compound & case & method & remark & breaking N–N bond length in the transition state [angstrom] & magnitude of the imaginary vibrational wavenumber at the saddle point, slab kept rigid [cm-1] & net adsorbate charge at the transition state from Bader analysis [e] & zero-point energy contribution to the forward activation barrier [eV] \\
\hline
the reaction N2* → 2 N* on Ru(10-11) & - & rev-vdW-DF2 & - & 1.83 & 573 & -1.25 & -0.05 \\
elementary step (CH₃)₂NNH₂* + * → N(CH₃)₂* + NH₂* on Ir(111) & - & rev-vdW-DF2 & - & 1.90 & 268 & 0.08 & -0.09 \\
N₂H₄(ads) → 2 NH₂(ads) on Mo(110) with 3.6 preadsorbed Br atoms per nm² & 1.12 nm² surface supercell & rev-vdW-DF2 & - & 1.80 & 544 & -0.20 & -0.11 \\
reaction N2* → 2 N* on Hf/N-terminated HfN(100) & - & rev-vdW-DF2 & the program warned about an electronic state; a much lower path may exist; an earlier saddle may be higher & 2.01 & 392 & -1.76 & -0.05 \\
the reaction CH2N(CH2)NH2* → CH2NCH2* + NH2* on Cu(111) & - & rev-vdW-DF2 & - & 2.07 & 317 & -0.38 & -0.18 \\
the reaction N2* → 2 N* on Co/Si-terminated CoSi(100) & - & rev-vdW-DF2 & - & 1.87 & 412 & -2.54 & -0.06 \\
(CH₃)₂NNH₂(ads) → N(CH₃)₂(ads) + NH₂(ads) on N-covered Rh(111), initial N coverage 6.0 atoms nm⁻² & 1.01 nm² surface supercell & rev-vdW-DF2 & the layer has a lower arrangement that the search missed; the layer rearranges into a higher form than its reference, and a lower one may exist & 3.03 & 117 & -0.16 & -0.19 \\
the reaction NH2N* → NH2* + N* on Ni(111) & - & rev-vdW-DF2 & - & 1.84 & 446 & -0.70 & -0.05 \\
reaction N2* → 2 N* on Si-terminated HfSi(210) (axes b < c < a) & - & rev-vdW-DF2 & - & 1.82 & 571 & -2.60 & -0.06 \\
elementary step (CH₃)₂NNH₂* → N(CH₃)₂* + NH₂* on TiN(100) with mixed N/Ti termination & - & rev-vdW-DF2 & - & 1.82 & 532 & -0.25 & -0.10 \\